Computed values

With r²SCAN on HSE06 geometries, we obtain for a W–vacancy defect pair (W_Hf–V_Zr) in HfZrO4 (Pc) (polar orthorhombic phase, Hf and Zr in alternate (001) planes, charge -3, spin 1/2, about C1 symmetry, nucleus: Zr with 7 O at 2.04 to 2.25 Å, 3.47 Å from the atom with the most spin) (remark: not checked against measurements) a quadrupole coupling eQVzz/h of ⁹¹Zr of 17.1 MHz.
Calculations on a Ca–F defect pair (Ca_Zr–F_O) in monoclinic ZrO2 (P2_1/c) (charge 0, spin 1/2, on the O site with 3 Zr at a mean 2.09 Å, about C1 symmetry, nucleus: Zr with 7 O at 1.99 to 2.35 Å, 2.14 Å from the atom with the most spin) with HSE06 (remark: this charge is never the stable one) yield a quadrupole coupling eQVzz/h of ⁹¹Zr of -41.0 MHz, a field-gradient asymmetry η of 0.11, a net spin on the atom (in its Voronoi cell) of -0.013 electrons, a net s spin on the atom (in its PAW sphere) of -0.003 electrons and a net d spin on the atom (in its PAW sphere) of -0.011 electrons.
Calculations on a Zr–vacancy defect pair (Zr_Hf–V_O) in baddeleyite-type HfO2 (charge +1, spin 1/2, on the O site with 3 Hf at a mean 2.08 Å, about C1 symmetry, nucleus: Zr with 6 O at 2.03 to 2.24 Å, part of the defect and with the most spin) with DD-PBE0 on HSE06 geometries yield a quadrupole coupling eQVzz/h of ⁹¹Zr of -55.6 MHz and a net spin on the atom (in its Voronoi cell) of 0.290 electrons.